Simulation summary

crystal	case	theory	remark	estimated outward kinetic energy of the ejected CuCl2 after a recoil of 6.634 eV [eV]
Cu(100), with half a layer of Cl in fourfold hollows (c(2×2))	recoil ejection of Cu from the surface, kick along the outward normal to the Cu atom, which has 8 Cu-Cu and 2 Cu-Cl bonds to the surface and lies 1.66 Å below the highest atom, 1.01 nm² cell at 0 K	r²SCAN molecular dynamics	not checked against measurements	0.16